HSE12 gives the (1 0 0) facet of Ag₃PSe₄ (#31) (3.9 Å film) a valence band maximum below the vacuum level of 6.08 eV.
optB88-vdW predicts that the (1 1 0) facet of ZnSiSb₂ (#122) (8.5 Å film) has a valence band maximum below the vacuum level of 4.72 eV.
HSEsol predicts that the (001) surface of CsZnI3 (C2/m) (12.3 Å film) has a valence band maximum below the vacuum level of 6.52 eV.
r2SCAN meta-GGA gives the (001) surface of Li2O (Pnma) (8.7 Å film) a valence band maximum below the vacuum level of 3.90 eV.
DFT (PBEsol) predicts that the (101̄1) facet of MgBe₂P₂ (#164) (14.0 Å film) has a valence band maximum below the vacuum level of 4.19 eV.
HSE06 hybrid DFT predicts that the (1 0 0) facet of BaBF₅ (#31) (5.0 Å film) has a valence band maximum below the vacuum level of 10.54 eV.
r2SCAN meta-GGA predicts that the (1 0 0) facet of BaPdO₃ (#12) (4.9 Å film) has a valence band maximum below the vacuum level of 3.66 eV.
HSEsol predicts that substitutional N on the O site (site 2 of 2) in a sheet of molybdenum dichloride dioxide (1 in 8) has a valence band maximum below the vacuum level of 8.70 eV.
HISS predicts that an atomically thin sheet of Bi₂Sb₂Se₃Te₃ has a valence band maximum below the vacuum level of 5.88 eV.
TASK gives the (001) surface of Tl2HgBr4 (C2/m) (7.7 Å film) a valence band maximum below the vacuum level of 6.17 eV.
r2SCAN meta-GGA gives the (1 0 0) facet of YWN₃ (#40) (5.6 Å film) a valence band maximum below the vacuum level of 4.41 eV.
HSE06+D3(BJ) predicts that a sheet of CdHgTe2 (P21/c) (3 layers) has a valence band maximum below the vacuum level of 5.68 eV.
DFT (PBEsol) gives the (0 0 1) facet of LuAP (LuAP) (10.2 Å film) a valence band maximum below the vacuum level of 6.18 eV.
DFT-LDA predicts that the (112̄0) facet of KNaPH (#156) (14.9 Å film) has a valence band maximum below the vacuum level of 3.09 eV.
HSEsol gives an atomically thin sheet of Hf₃Zr₂Se₁₀ a valence band maximum below the vacuum level of 6.22 eV.
HSE06 hybrid DFT predicts that the (112̄0) facet of MgLa₂HfO₆ (#148) (5.7 Å film) has a valence band maximum below the vacuum level of 6.39 eV.
DFT-LDA predicts that a thin film exposing the (112̄0) face of RbScS₂ (about 10 Å thick, with Cs for the outermost Rb) has a valence band maximum below the vacuum level of 4.21 eV.
optB88-vdW predicts that the (0 1 0) facet of CsRbTlSb (#44) (12.4 Å film) has a valence band maximum below the vacuum level of 2.18 eV.
DFT-LDA predicts that the (010) surface of Ag2HgGeS3Se (Cm) (15.9 Å film) has a valence band maximum below the vacuum level of 6.15 eV.
r2SCAN meta-GGA gives the (0 1 0) facet of PbSnS₂ (#59) (8.8 Å film) a valence band maximum below the vacuum level of 4.06 eV.
HSE06 hybrid DFT gives an atomically thin sheet of In₄Se₃S (remark: doubtful) a valence band maximum below the vacuum level of 6.56 eV.
r2SCAN meta-GGA predicts that the (1 0 0) facet of Pb₂SeTe (#141) (9.4 Å film) has a valence band maximum below the vacuum level of 4.55 eV.
rev-vdW-DF2 predicts that an atomically thin sheet of Ga₂TeSe (#186) (2 layers) (remark: doubtful) has a valence band maximum below the vacuum level of 5.67 eV.
DFT-LDA predicts that a thin film exposing the (110) face of CaCuBi (about 9 Å thick, with Sr for the outermost Ca) has a valence band maximum below the vacuum level of 2.42 eV.